Simulation summary

DFT-HSE06 predicts that GaMg₂P₄V [I4̄] (under biaxial strain of +2% in the (100) plane) has a calculated smallest direct gap of 1.172 eV.
DFT-r2SCAN gives ordered Sc₀.₇₅Ga₀.₂₅N [C2/m] an electron effective mass of 0.35 electron masses.
mBJ predicts that Ge₃HfO₈ [Cmmm] has a calculated smallest direct gap of 3.815 eV.
DFT-PBE gives Al₈Mn₄Zr [I4/mmm] a formation energy of -0.35 eV per atom.
DFT (LDA) predicts that MoSe₃Te₅W₃ [Pm] has a density of states within about 0.4 eV of the Fermi level of 0.293 states/eV per atom.
DFT (LDA) predicts that SeTeV [P3̄m1] (P3̄m1 atomic arrangement with 10% mixed pairs) has a density of states within about 0.4 eV of the Fermi level of 0.743 states/eV per atom, a spin polarisation near the Fermi level of -10.78 % and a largest spin moment on one atom of 0.540 μB.
r²SCAN+D3(BJ) gives AuCuSn₂ [P3̄m1] (uniaxial [0001] strain of +3.6%) a calculated band gap of 0.00 eV.
PBE+D3(BJ) gives AlBNSb [P6̄m2] (remark: doubtful; without LO-TO splitting) a highest zone-center phonon of 931 cm⁻¹.
GFN1-xTB (tight binding) gives ordered Ge₀.₁₂₅Si₀.₈₇₅ [I4̄2m] (under biaxial strain of -1% in the (001) plane) a volume of 22.1 Å³ per atom.
When unstrained Al2MgO4 (spinel, Fd-3m) is measured, the density is 3.58 g/cm³ (transparent ceramic). DFT-PBEsol predicts that normal spinel Al₂MgO₄ (under biaxial strain of -1% in the (001) plane) has a density of 3.580 g/cm³, a mean distance to the nearest neighbour of 1.916 Å, a shortest distance from Al to its first shell of neighbours of 1.913 Å, a longest distance from Al to its first shell of neighbours of 1.930 Å and a strain normal to the (001) plane of 1.137 %.
PET-OMat-S (machine-learned potential) gives TiPtSi2 [Pmma] (remark: doubtful: it relaxed to a cell whose proportions differ from the given one's by over 8%) a formation energy of -0.57 eV per atom.
Stillinger-Weber (force field) gives CdHg₂S₃ [Imm2] a shear modulus (Hill average) of 29.33 GPa, a Young's modulus (Hill average) of 76.64 GPa, a Poisson's ratio (Hill average) of 0.306, a longitudinal speed of sound in a polycrystal of 3.947 km/s, a transverse speed of sound in a polycrystal of 2.086 km/s and an elastic Debye temperature of 237.3 K.